First-principles data

lithium indium telluride(11$\bar{2}$0) slab [P3m1, trigonal], 4.5 Å thick
functional: LDA
ionization potential: 5.8 eV

Be3ZnS2Se2 [R3m], (11-20) surface, 5.4 Å film
functional: HSE06
ionization potential: 6.7 eV

ordered AlTe$_{0.5}$Se$_{0.5}$ [R3m, rhombohedral], two-dimensional crystal, 1 monolayer
functional: PBE+D3(BJ)
remark: doubtful
ionization potential: 5.2 eV

LiNbO3-type lithium tantalate(11$\bar{2}$0) slab, 10.3 Å thick
functional: HSE06@PBE
ionization potential: 8.0 eV

Pb$_6$S$_3$SeTe$_2$(110) slab [P2/m, monoclinic], 3.8 Å thick
functional: PBE0@PBE
ionization potential: 5.1 eV

GST124 [R3m, rhombohedral], two-dimensional crystal, 1 monolayer
functional: LDA
remark: doubtful
ionization potential: 4.8 eV

ordered Hf$_{0.25}$Zr$_{0.75}$Se$_2$ [P$\bar{3}$m1, trigonal], two-dimensional crystal, 3L
functional: rev-vdW-DF2
ionization potential: 5.7 eV

Li2TaNbO6 [R-3], (11-20) surface, 10.3 Å film
functional: AM05
ionization potential: 6.9 eV

wurtzite zinc sulphide(11$\bar{2}$0) slab [P6$_3$mc, hexagonal], 3.8 Å thick
functional: r2SCAN
ionization potential: 6.6 eV
expt.: ZnS (phase not stated): ionisation energy 7.5 eV (photothreshold)

HfSn2Se6 [C2/m], sheet, 1 layer
functional: optB88-vdW
ionization potential: 6.1 eV

Sn$_3$ZnO$_4$ [I4mm, tetragonal], two-dimensional crystal, 2L
functional: PBE+D3(BJ)
remark: doubtful
ionization potential: 5.1 eV

ZrSnS4, sheet
functional: LAK
ionization potential: 7.0 eV

aluminum oxide, slab model of the (0001) surface, roughly 11 Å in thickness, outermost Al sites occupied by Y
functional: PBEsol
ionization potential: 1.8 eV

Ca2PbO4 [Pbam], (010) surface, 4.9 Å film
functional: PBE
ionization potential: 4.6 eV

ordered HgS$_{0.5}$Se$_{0.5}$(11$\bar{2}$0) slab [P3m1, trigonal], 8.5 Å thick
functional: HSEsol
ionization potential: 6.1 eV

CaAl2Si2-type BaCd2As2 [P-3m1], (10-11) surface, 7.1 Å film
functional: HSE06
ionization potential: 4.0 eV